Simulation summary

wurtzite beryllium monosulfide / HSE06+D3(BJ) (remark: doubtful: it includes the strain energy of another functional's geometry) / E_form -1.3 eV atom⁻¹ [experimental value: BeS (zincblende, F-43m): formation enthalpy -56 kcal/mol (298.15 K, solution calorimetry)]
Nb2CSi in Pmm2 / PET-MAD-S 1.6 (machine-learned potential) / shear modulus (VRH average) 54.34 GPa / VRH-averaged elastic modulus E 148.3 GPa / Voigt-Reuss-Hill Poisson ratio ν_VRH 0.364 / polycrystalline longitudinal elastic wave velocity vl 6.260 km/s / transverse wave speed cT in a polycrystalline solid 2.894 km/s / elastic-constant Debye temperature TD 398.4 K
In4BP5 in R3m, on the lattice of Ga4BP5 / DFT (PBEsol) / density of electronic states g(E) within roughly 0.2 eV on either side of the Fermi level 0.072 states/eV per atom
Mg2ScSn in P4/mmm / SOGGA / volume 21 Å³/atom
Fr2KSbH2F4 in I4/mmm / r2SCAN meta-GGA / E_form -1.8 eV atom⁻¹
Al3P2As in I-4m2, +1% biaxial strain in the (110) plane, other dimensions held / DFT (PBEsol) / calculated direct gap Eg,dir 1.754 eV
Li2SrSiO4 (lithium strontium orthosilicate) in I-42m / AM05 / volume 11 Å³/atom
CuAg in I41/amd / DFT (PBEsol) / second-order elastic constant C13 121.7 GPa / second-order elastic constant C33 176.4 GPa / second-order elastic constant C44 53.82 GPa / free-carrier plasma energy averaged over all directions 9.056 eV / Drude plasma frequency for light polarized in the basal plane 9.046 eV / c-axis Drude plasma frequency 9.076 eV